First-principles data

Formula & Space group & Theory & Result \\
\hline
Br2 Cl2 Cs2 Sn1 & I4/mmm, no. 139 & HSE06 & computed bandgap energy 2.03 eV \\
Pd-Bi compound Pd$_{3}$Bi & I$\bar{4}$, no. 82 & r²SCAN & calculated density 12.16 g/cc; formation energy ΔE$_{cp}$ relative to the most competing phases 78 meV atom⁻¹; cohesion energy 3.81 eV per atom; DOS at E$_{F}$ 0.45 per eV per atom \\
Br2 Cd1 Xe2 & P$\bar{3}$m1, no. 164 & HSE06 & computed lowest direct bandgap 4.52 eV \\
Sr2ZnPN & P63/mmc & r²SCAN & calculated density 4.47 g/cc; formation energy ΔE$_{cp}$ relative to the most competing phases 110 meV atom⁻¹; cohesion energy 3.51 eV per atom \\
Gd$_{2}$FeI$_{2}$ (gadolinium iron iodide) & P$\bar{3}$m1, no. 164 & r2SCAN+rVV10 & E$_{form}$ -0.72 eV per atom \\
AgGa$_{2}$Cl$_{8}$ (silver gallium chloride) & C2/m, no. 12 & r2SCAN+rVV10 & E$_{form}$ -1.16 eV per atom \\
Be$_{2}$PtS$_{3}$ (beryllium platinum sulfide) & P4$_{2}$/mmc, no. 131 & DD-r2SCANH with spin-orbit coupling & smallest vertical gap relative to the band gap E$_{g}$, both from DD-r2SCANH 0.15 eV \\
LuBiCl$_{6}$ (lutetium bismuth chloride) & Amm2, no. 38 & HSE06 & computed lowest direct bandgap 4.34 eV \\
monoclinic potassium chlorate(V) & P2$_{1}$/m, no. 11 & HSE06+D3 & net magnetic moment μ 0.00 μB per atom \\
C1 Cl2 N2 S2 & P2$_{1}$/m, no. 11 & r2SCAN+D4 & calculated density 2.12 g/cc; formation energy ΔE$_{cp}$ relative to the most competing phases 231 meV atom⁻¹ \\
HfRe6B3 & P63mc & r²SCAN & E$_{form}$ -0.33 eV per atom \\
KBaNbO$_{4}$ (potassium barium niobium oxide) & C2/m, no. 12 & r²SCAN & calculated density 4.30 g/cc; cohesion energy 5.81 eV per atom \\
Ca2Al2(B2O5)(BO3)2 & P-1 & r²SCAN & E$_{form}$ -3.01 eV per atom \\
Ba$_{3}$Pb$_{2}$O$_{7}$ (barium lead oxide) & Cmcm, no. 63 & r²SCAN & calculated density 7.67 g/cc; formation energy ΔE$_{cp}$ relative to the most competing phases -2 meV atom⁻¹; cohesion energy 4.73 eV per atom \\
H1 I1 Na2 O1 & C2/m, no. 12 & PBE & computed lowest direct bandgap 3.45 eV \\
CdVF$_{4}$ (cadmium vanadium fluoride) & P2$_{1}$/c, no. 14 & r2SCAN+U & volume per atom 12.5 Å3/atom \\